DFT results

wurtzite AlN (0001) slab model (space group P63mc, 7 cation layers, no substrate), 2×2 cell, with 3 × (OH⁻ added on the positive face and H⁺ added on the negative face), doped with 1 La for Al per 33 Å² cell, dopants in the outermost cation layer at the polarization's negative face; r2SCAN+rVV10 (remark: this method missed its lab check; includes a lasting rearrangement of the host); segregation energy from the film's middle (negative if favorable): -2.237 eV per La
free-standing (111) slab of monoclinic (P21/c) ZrO2 with 6 cation layers, bare, doped with 2 La for Zr and 1 O vacancy per 49 Å² cell, dopants in the outermost cation layer; one-shot HSE06 on r2SCAN+rVV10 orbitals and geometries (remark: the same calculation in r2SCAN+rVV10 missed its lab check); segregation energy from the film's middle (negative if favorable): -1.534 eV per La
a free-standing (001) film of 6 cation layers cut from monoclinic (P21/c) HfO2, 2×1 cell, bare, doped with 1 La for Hf and 1 F for O per 53 Å² cell, dopants in the second cation layer; one-shot HSE06 on r2SCAN+rVV10 orbitals and geometries (remark: the same calculation in r2SCAN+rVV10 missed its lab check; includes a lasting rearrangement of the host); segregation energy from the film's middle (negative if favorable): -0.611 eV per La
free-standing (111) slab of monoclinic (P21/c) Hf0.5Zr0.5O2 with 6 cation layers, Hf and Zr in alternate planes, bare, doped with 1 La for Hf and 1 interstitial H per 49 Å² cell, dopants in the second cation layer; PBEsol on r2SCAN+rVV10 geometries (remark: the same calculation in r2SCAN+rVV10 missed its lab check); segregation energy from the film's middle (negative if favorable): -0.891 eV per La
unsupported 6-cation-layer slab model of the (111) surface of cubic fluorite CeO2 (Fm-3m), 1×2 cell, bare, doped with 2 La for Ce and 1 O vacancy per 102 Å² cell, dopants in the outermost cation layer; LDA on r2SCAN+rVV10 geometries (remark: the same calculation in r2SCAN+rVV10 missed its lab check); segregation energy from the film's middle (negative if favorable): -0.569 eV per La